{"formula": "amorphous HfO2 with 6.7 F atoms/nm²", "case": "surface Hf atom (bonded to 6 O, and to F of the adsorbate; 3.8 Å below the adsorbate-free surface's top heavy atom; one of 2 alike) beside reacted NF3 (split into NO (with O from the slab, with no bond to the surface) and 3 × F (on Hf)), adsorption density 0.84 nm⁻²", "xc": "HSE06 ΔSCF on r2SCAN+rVV10 geometries", "remark": "its lab check passed, but had no case like this; one small patch, and a learned potential made the glass; the surface is metastable, as it has a lower form; other products may be lower; less sure for a transition metal in a compound", "Hf 4f7/2 core-level shift with respect to the substrate line [eV]": 0.60}